Computed values

cobalt nickel silicide (CoNiSi4) in P4/mmm, tetragonal, neutral silicon-on-nickel antisite defect, calculated in a cell of 24 atoms / RPBE / electronic density of states near the Fermi level (within about 0.4 eV) 0.245 states/eV per atom
VMo3N4 in P-3m1, neutral Mo vacancy (site 1 of 2), 32-atom cell / RPBE / electronic density of states near the Fermi level (within about 0.4 eV) 0.453 states/eV per atom
lanthanum rhodium silicide (LaRhSi3) in I4mm, tetragonal / DFT-LDA (remark: doubtful: the average over energy may be far from the value at the Fermi level itself, and can even change the other way) / electronic density of states near the Fermi level (within about 0.4 eV) 0.335 states/eV per atom
PtSSe in P21/m, monoclinic, phosphorus dopant on a selenium site, 25% P doping / revPBE (remark: doubtful: the average over energy may be far from the value at the Fermi level itself, and can even change the other way) / electronic density of states near the Fermi level (within about 0.4 eV) 0.199 states/eV per atom
ordered Ta0.75Nb0.25C in Pm-3m, cubic, vanadium dopant on a niobium site, 1-in-4 replacement / optB88-vdW / electronic density of states near the Fermi level (within about 0.4 eV) 0.365 states/eV per atom
Ta2TiMoC2 in P3m1, Mn substituting for Ti, 1 in 4 / r²SCAN / electronic density of states near the Fermi level (within about 0.4 eV) 0.402 states/eV per atom / spin polarization around the Fermi energy 6.77 % / net magnetic moment of the simulation cell (spin only) 1.671 μB / largest local spin magnetic moment μ_spin 3.145 μB
CSi3 in Pm, monoclinic, arsenic dopant on a silicon site (site 9 of 9), 1-in-18 replacement / GGA-PBEsol / electronic density of states near the Fermi level (within about 0.4 eV) 0.174 states/eV per atom
titanium chromium nitride (TiCrN2) in P4/mmm, tetragonal, neutral nitrogen interstitial, calculated in a cell of 32 atoms / GGA-PBE / electronic density of states near the Fermi level (within about 0.4 eV) 0.519 states/eV per atom / spin polarization around the Fermi energy 11.31 % / net magnetic moment of the simulation cell (spin only) 11.94 μB / largest local spin magnetic moment μ_spin 1.662 μB
AuAg3 in P63/mmc, Ga substituting for Au, 1 in 6 / GGA-PBEsol (remark: doubtful) / electronic density of states near the Fermi level (within about 0.4 eV) 0.251 states/eV per atom
rhenium carbide (Re2C) in P63/mmc, hexagonal, neutral oxygen interstitial, calculated in a cell of 24 atoms / DFT-LDA / electronic density of states near the Fermi level (within about 0.4 eV) 0.361 states/eV per atom
magnesium copper oxide (MgCuO2) in I41/amd, tetragonal, neutral hydrogen interstitial, calculated in a cell of 32 atoms / DFT-LDA / electronic density of states near the Fermi level (within about 0.4 eV) 0.323 states/eV per atom
ordered Zr0.5Ti0.5H2 in C2/m, monoclinic, tungsten dopant on a zirconium site, 1-in-4 replacement / vdW-DF-C09 / electronic density of states near the Fermi level (within about 0.4 eV) 0.433 states/eV per atom
AgSbI4 in P3m1, trigonal, arsenic dopant on an antimony site, 1-in-4 replacement / PBE+D3(BJ) (remark: doubtful: the average over energy may be far from the value at the Fermi level itself, and can even change the other way) / electronic density of states near the Fermi level (within about 0.4 eV) 0.473 states/eV per atom
tantalum tungsten selenide (TaWSe4) in P-6m2, hexagonal, bismuth dopant on a selenium site (next to 3 Ta), 25% Bi doping / DFT-LDA / electronic density of states near the Fermi level (within about 0.4 eV) 0.231 states/eV per atom
manganese nickel phosphide (MnNiP) in P-62m, hexagonal, neutral nickel vacancy, calculated in a cell of 27 atoms / GGA-PBEsol / electronic density of states near the Fermi level (within about 0.4 eV) 0.681 states/eV per atom / spin polarization around the Fermi energy -42.33 % / net magnetic moment of the simulation cell (spin only) 20 μB / largest local spin magnetic moment μ_spin 2.317 μB
B2 ScAg / optB86b-vdW / electronic density of states near the Fermi level (within about 0.4 eV) 1.005 states/eV per atom
Ti2HfCN2 in P3m1, trigonal, zirconium dopant on a hafnium site, 1-in-4 replacement / GGA-PBEsol / electronic density of states near the Fermi level (within about 0.4 eV) 0.353 states/eV per atom
SnSi4C2Ge3 in Cm, monoclinic, bismuth dopant on a germanium site (site 3 of 3), 1-in-9 replacement / r2SCAN+D3(BJ)-ATM / electronic density of states near the Fermi level (within about 0.4 eV) 0.087 states/eV per atom
tantalum nitride (Ta4N5) in I4/m, tetragonal, neutral nitrogen vacancy (5-fold site), calculated in a cell of 36 atoms / GGA-PBEsol / electronic density of states near the Fermi level (within about 0.4 eV) 0.244 states/eV per atom
tantalum tungsten molybdenum nitride (TaWMo2N4) in P3m1, trigonal, neutral tantalum vacancy, calculated in a cell of 32 atoms / DFT-LDA / electronic density of states near the Fermi level (within about 0.4 eV) 0.339 states/eV per atom
palladium platinum germanide (PdPtGe) in Cm, monoclinic, lead dopant on a germanium site (next to 4 Pd and 5 Pt), 1-in-9 replacement / r²SCAN / electronic density of states near the Fermi level (within about 0.4 eV) 0.207 states/eV per atom
NaZn4As3 in R-3m, Li substituting for Zn (4-fold site), 6.25% Li / GGA-PBE (remark: doubtful) / electronic density of states near the Fermi level (within about 0.4 eV) 0.112 states/eV per atom
Au-In-Sn compound AuInSn2 in P4mm, tetragonal / RPBE / electronic density of states near the Fermi level (within about 0.4 eV) 0.453 states/eV per atom
C15 NbCr2, titanium dopant on a chromium site, 1-in-16 replacement / DFT-LDA / electronic density of states near the Fermi level (within about 0.4 eV) 0.968 states/eV per atom
zirconium copper silicide (ZrCuSi2) in P4/nmm, tetragonal / GGA-PBEsol / electronic density of states near the Fermi level (within about 0.4 eV) 0.346 states/eV per atom
CuAl2-type Ta2Ni, cobalt dopant on a nickel site, 1-in-8 replacement / GGA-PBEsol / electronic density of states near the Fermi level (within about 0.4 eV) 0.912 states/eV per atom
HfN (hafnium nitride) in Immm, orthorhombic / optB88-vdW / electronic density of states near the Fermi level (within about 0.4 eV) 0.289 states/eV per atom
platinum palladium silicide (Pt3PdSi2) in C222, orthorhombic / GGA-PBEsol / electronic density of states near the Fermi level (within about 0.4 eV) 0.322 states/eV per atom
TaSi5C6 in P3m1, P substituting for C (site 3 of 6), 1 in 24 / GGA-PBE / electronic density of states near the Fermi level (within about 0.4 eV) 0.195 states/eV per atom
sodium aluminum germanide (NaAlGe) in P4/nmm, tetragonal / TPSS / electronic density of states near the Fermi level (within about 0.4 eV) 0.149 states/eV per atom
Ba-Al compound BaAl4 in I4/mmm, tetragonal, neutral aluminum vacancy (5-fold site), calculated in a cell of 45 atoms / PBE+D3(BJ) / electronic density of states near the Fermi level (within about 0.4 eV) 0.311 states/eV per atom
Nb2CN in Pm, monoclinic / GGA-PBEsol / electronic density of states near the Fermi level (within about 0.4 eV) 0.388 states/eV per atom